Computed values

orthorhombic CsRbPdS2 (Imm2) / DFT (PBEsol) / E_form -0.94 eV per atom
orthorhombic BeSiN2 (Pna21) / MACE-MPA-0 (machine-learned potential) / E_form -1.29 eV per atom
orthorhombic Ir6Zn5Ge (Cmmm) / PET-MAD-S 1.6 (machine-learned potential) / E_form -0.23 eV per atom
orthorhombic In3PAs2 (Imm2) / LAK (remark: doubtful: it includes the strain energy of another functional's geometry) / E_form -0.44 eV per atom
tetragonal Sc3CuAl2 (P4/mmm) / SevenNet-0 (machine-learned potential) / E_form -0.43 eV per atom
monoclinic In2Al2BAs4P (Cm) / DFT (r2SCAN) / E_form -0.29 eV per atom
Pd2Au3In (Fddd) / DFT (PBEsol) / E_form -0.26 eV per atom
triclinic La2Cu3Pd3Al (P1) / MS-B86bl (remark: doubtful: it includes the strain energy of another functional's geometry) / E_form -0.51 eV per atom
Zr2PbC MAX phase / vdW-DF3-opt1 (remark: doubtful: it includes the strain energy of another functional's geometry) / E_form -0.78 eV per atom
orthorhombic Co2Ni2GeSi3 (Fmm2) / DFT-LDA (remark: doubtful: it includes the strain energy of another functional's geometry) / E_form -0.38 eV per atom
Ru3CuNiAl5 (Pm) / DFT (r2SCAN) / E_form -0.71 eV per atom
tetragonal ZrTiNbN3 (I4mm) / DFT (r2SCAN) / E_form -1.68 eV per atom
tetragonal Y3PdCu2 (P4/mmm) / SCAN+rVV10 (remark: doubtful: it includes the strain energy of another functional's geometry) / E_form -0.53 eV per atom
monoclinic Sr6Si2SO (C2/m) / MACE-MPA-0 (machine-learned potential) / E_form -1.11 eV per atom
rhombohedral Pt6Al5In3Si (R3) / DFT-LDA (remark: doubtful: it includes the strain energy of another functional's geometry) / E_form -0.74 eV per atom
monoclinic Y8InGa3O2 (Pm) / SevenNet-l3i5 (machine-learned potential) / E_form -1.14 eV per atom
tetragonal TiRh2Sn (I4/mmm) / hybrid DFT (HSE06) (remark: doubtful: it includes the strain energy of another functional's geometry) / E_form -0.98 eV per atom
zircon-type PrCrO4 / DFT (r2SCAN) (remark: doubtful: it includes the strain energy of another functional's geometry) / E_form -2.70 eV per atom
monoclinic HfTiNb2Co2Si4 (Cm) / r²SCAN+rVV10 / E_form -0.76 eV per atom
RuCoNi2 (R-3m) / optB86b-vdW (remark: doubtful: it includes the strain energy of another functional's geometry) / E_form 0.14 eV per atom
tetragonal TiBi (P4/nmm) / r²SCAN+D3(BJ) / E_form -0.22 eV per atom
monoclinic Ca2Ag3AuGe2S8 (P2) / r²SCAN+rVV10 (remark: doubtful: it includes the strain energy of another functional's geometry) / E_form -0.84 eV per atom
Y2Ni2Sn (P4/mbm) / DFT (PBEsol) / E_form -0.63 eV per atom
rhombohedral Ti3Nb2Al2 (R-3m) / DFT (PBEsol) / E_form -0.23 eV per atom